DFT results

r2SCAN gives Al3PAs2 (space group Imm2, no. 44) (+3% biaxial strain in the (001) plane, other dimensions held) a theoretical band gap of 1.74 eV.
MS0 predicts that Ge7SSe5Te (space group R3m, no. 160) (remark: doubtful: it includes the strain energy of another functional's geometry) has a ΔH_f of -0.12 eV/atom.